DFT results

Task: estimate the r2SCAN+rVV10 result for v_Cd^0 in AgCdCuGeSe4 (I-4).
Answer: vacancy-induced change in total magnetic moment 0.00 Bohr magnetons

Q: What does DFT-r2SCAN give for a (01-15)-oriented surface of N5Ta4Ti (R-3m)?
A: The γ_surf is 2.82 J/m².